DFT results

1. Ti(CH3C(CH2)CH3)I3 adsorbed on Al-terminated γ-TiAl(110): rev-vdW-DF2 (remark: some starts fell apart, so it may be short-lived) shortest adsorbate-to-substrate Ti–Al bond distance 2.72 Å, shortest bond from adsorbate Ti to surface Ti 2.76 Å, shortest adsorbate-to-substrate C–Al bond distance 2.10 Å, shortest adsorbate-to-substrate I–Al bond distance 2.71 Å, intramolecular Ti–C bond length of the adsorbed species 2.48 Å, maximum C-C bond length within the adsorbate 1.55 Å